Compound & Space group & experiment & Method & Result \\
\hline
Al$_2$ZnGeN$_4$ & Pmn2$_1$ & - & r²SCAN+rVV10 & ρ$_{calc}$ 4.76 g cm⁻³; formation energy ΔE$_{cp}$ relative to the most competing phases -3 meV atom⁻¹; atomisation energy per atom 5.09 eV per atom \\
GaNbRh$_2$ & Fm$\bar{3}$m & - & DFT-r2SCAN & ρ$_{calc}$ 10.22 g cm⁻³; formation energy ΔE$_{cp}$ relative to the most competing phases 130 meV atom⁻¹; atomisation energy per atom 5.58 eV per atom; total density of states (TDOS) at E$_F$ 0.88 per eV per atom \\
TaZn$_2$N$_3$ & Cmc2$_1$ & - & r²SCAN+rVV10 & ρ$_{calc}$ 7.85 g cm⁻³; formation energy ΔE$_{cp}$ relative to the most competing phases -100 meV atom⁻¹; atomisation energy per atom 5.07 eV per atom \\
MgCN$_2$ & R$\bar{3}$m & - & DFT-r2SCAN & ρ$_{calc}$ 2.43 g cm⁻³; formation energy ΔE$_{cp}$ relative to the most competing phases -318 meV atom⁻¹ \\
SnCu$_2$BaSe$_4$ & Ama2 & density 5.501 g/cm³ (orthorhombic, calculated from X-ray cell) & r²SCAN+rVV10 & ρ$_{calc}$ 5.56 g cm⁻³; formation energy ΔE$_{cp}$ relative to the most competing phases 4 meV atom⁻¹; atomisation energy per atom 3.97 eV per atom \\
CuLuO$_3$ & Pnma & - & r²SCAN+U & ρ$_{calc}$ 8.76 g cm⁻³; formation energy ΔE$_{cp}$ relative to the most competing phases 72 meV atom⁻¹ \\
ZnWO4 & P2/c & density 7.8 g/cm³ (experimental density) & DFT-r2SCAN & ρ$_{calc}$ 7.91 g cm⁻³; formation energy ΔE$_{cp}$ relative to the most competing phases -54 meV atom⁻¹; atomisation energy per atom 5.61 eV per atom \\
Ca2InN & Cmcm & Ca2InN (orthorhombic): density 3.915 g/cm³ (single crystal, 160 K, X-ray density from lattice parameters) & DFT-r2SCAN & ρ$_{calc}$ 3.95 g cm⁻³; formation energy ΔE$_{cp}$ relative to the most competing phases -14 meV atom⁻¹; atomisation energy per atom 3.68 eV per atom; total density of states (TDOS) at E$_F$ 0.28 per eV per atom \\
TaAl$_{11}$La$_6$O$_{28}$ & C2 & - & DFT-r2SCAN & ρ$_{calc}$ 5.10 g cm⁻³; formation energy ΔE$_{cp}$ relative to the most competing phases 35 meV atom⁻¹; atomisation energy per atom 6.74 eV per atom \\
Ga$_8$Fe$_4$Gd & I4/mmm & - & DFT-r2SCAN & ρ$_{calc}$ 8.03 g cm⁻³; formation energy ΔE$_{cp}$ relative to the most competing phases 21 meV atom⁻¹; atomisation energy per atom 3.73 eV per atom; total density of states (TDOS) at E$_F$ 0.53 per eV per atom \\
AlMgY$_3$ & P4$_2$nm & - & DFT-r2SCAN & ρ$_{calc}$ 3.80 g cm⁻³; formation energy ΔE$_{cp}$ relative to the most competing phases 72 meV atom⁻¹; atomisation energy per atom 3.72 eV per atom; total density of states (TDOS) at E$_F$ 0.85 per eV per atom \\
TiCa$_2$O$_4$ & Pbam & - & DFT-r2SCAN & ρ$_{calc}$ 3.77 g cm⁻³; formation energy ΔE$_{cp}$ relative to the most competing phases 43 meV atom⁻¹; atomisation energy per atom 6.23 eV per atom \\
InGeSe$_3$ & P$\bar{3}$1m & - & DFT-r2SCAN & ρ$_{calc}$ 5.24 g cm⁻³; formation energy ΔE$_{cp}$ relative to the most competing phases -31 meV atom⁻¹; atomisation energy per atom 3.29 eV per atom \\
Mo$_2$MgLa$_4$O$_{12}$ & C2/m & - & r²SCAN+U & ρ$_{calc}$ 5.76 g cm⁻³; formation energy ΔE$_{cp}$ relative to the most competing phases 108 meV atom⁻¹ \\
Pt$_8$Ce$_2$P & Amm2 & - & DFT-r2SCAN & ρ$_{calc}$ 15.38 g cm⁻³; formation energy ΔE$_{cp}$ relative to the most competing phases -48 meV atom⁻¹; atomisation energy per atom 6.15 eV per atom; total density of states (TDOS) at E$_F$ 0.68 per eV per atom \\
Rh$_4$FeSi$_2$ & R$\bar{3}$m & - & DFT-r2SCAN & ρ$_{calc}$ 9.11 g cm⁻³; formation energy ΔE$_{cp}$ relative to the most competing phases 0 meV atom⁻¹; atomisation energy per atom 5.79 eV per atom; total density of states (TDOS) at E$_F$ 0.30 per eV per atom \\
W$_5$Ta$_{11}$ & Pm & - & DFT-r2SCAN & ρ$_{calc}$ 17.49 g cm⁻³; formation energy ΔE$_{cp}$ relative to the most competing phases 32 meV atom⁻¹; atomisation energy per atom 8.00 eV per atom; total density of states (TDOS) at E$_F$ 0.95 per eV per atom \\
Zn$_6$Rh & C2/c & - & vdW-DF-cx & ρ$_{calc}$ 8.59 g cm⁻³; formation energy ΔE$_{cp}$ relative to the most competing phases 22 meV atom⁻¹; total density of states (TDOS) at E$_F$ 0.39 per eV per atom \\
BiBO$_3$ & P2$_1$/c & - & r²SCAN+rVV10 & ρ$_{calc}$ 6.92 g cm⁻³; formation energy ΔE$_{cp}$ relative to the most competing phases 15 meV atom⁻¹; atomisation energy per atom 5.51 eV per atom \\
Ag2HgSiS4 & Pmn21 & - & r²SCAN+rVV10 & ρ$_{calc}$ 5.40 g cm⁻³; formation energy ΔE$_{cp}$ relative to the most competing phases -6 meV atom⁻¹; atomisation energy per atom 3.44 eV per atom \\
AlLu$_3$ & P6$_3$/mmc & - & DFT-r2SCAN & ρ$_{calc}$ 9.30 g cm⁻³; formation energy ΔE$_{cp}$ relative to the most competing phases 27 meV atom⁻¹; atomisation energy per atom 4.36 eV per atom; total density of states (TDOS) at E$_F$ 1.04 per eV per atom \\
WFeO$_4$ & P$\bar{1}$ & WFeO4 (P2/c): density 7.5 g/cm³ & r²SCAN+U & ρ$_{calc}$ 7.45 g cm⁻³; formation energy ΔE$_{cp}$ relative to the most competing phases -79 meV atom⁻¹ \\
ordered Cd$_{0.5}$Zn$_{0.5}$GeAs$_2$ & I$\bar{4}$ & - & r²SCAN+rVV10 & ρ$_{calc}$ 5.48 g cm⁻³; formation energy ΔE$_{cp}$ relative to the most competing phases 10 meV atom⁻¹; atomisation energy per atom 3.09 eV per atom \\
Mn$_6$LuGe$_6$ & P6/mmm & - & DFT-r2SCAN & ρ$_{calc}$ 8.37 g cm⁻³; formation energy ΔE$_{cp}$ relative to the most competing phases 3 meV atom⁻¹; atomisation energy per atom 3.90 eV per atom; total density of states (TDOS) at E$_F$ 0.24 per eV per atom \\
FeMnCl$_4$ & R$\bar{3}$m & - & r²SCAN+U+rVV10 & ρ$_{calc}$ 3.15 g cm⁻³; formation energy ΔE$_{cp}$ relative to the most competing phases 3 meV atom⁻¹ \\
Ta$_4$Ca$_3$O$_{12}$ & Im$\bar{3}$m & - & DFT-r2SCAN & ρ$_{calc}$ 6.91 g cm⁻³; formation energy ΔE$_{cp}$ relative to the most competing phases 100 meV atom⁻¹; atomisation energy per atom 6.95 eV per atom; total density of states (TDOS) at E$_F$ 0.18 per eV per atom \\
Al$_3$Ca$_3$N$_5$ & P$\bar{1}$ & - & r²SCAN+rVV10 & ρ$_{calc}$ 3.13 g cm⁻³; formation energy ΔE$_{cp}$ relative to the most competing phases -4 meV atom⁻¹; atomisation energy per atom 5.25 eV per atom \\
Cs2PSe5 & P-1 & - & r²SCAN+rVV10 & ρ$_{calc}$ 4.15 g cm⁻³; formation energy ΔE$_{cp}$ relative to the most competing phases 1 meV atom⁻¹; atomisation energy per atom 3.11 eV per atom \\
Cd$_2$AsI & Pna2$_1$ & - & DFT-r2SCAN & ρ$_{calc}$ 5.20 g cm⁻³; formation energy ΔE$_{cp}$ relative to the most competing phases -2 meV atom⁻¹; atomisation energy per atom 1.97 eV per atom \\
Cu2ZnSiSeS3 & Cm & - & DFT-r2SCAN & ρ$_{calc}$ 4.41 g cm⁻³; formation energy ΔE$_{cp}$ relative to the most competing phases 10 meV atom⁻¹; atomisation energy per atom 3.79 eV per atom \\
PrZn2Ge2 & I4/mmm & - & DFT-r2SCAN & ρ$_{calc}$ 7.11 g cm⁻³; formation energy ΔE$_{cp}$ relative to the most competing phases 43 meV atom⁻¹; total density of states (TDOS) at E$_F$ 0.37 per eV per atom \\
Ge$_2$Te$_3$ & R$\bar{3}$m & - & vdW-DF3-opt2 & ρ$_{calc}$ 6.47 g cm⁻³; formation energy ΔE$_{cp}$ relative to the most competing phases 48 meV atom⁻¹; total density of states (TDOS) at E$_F$ 0.60 per eV per atom \\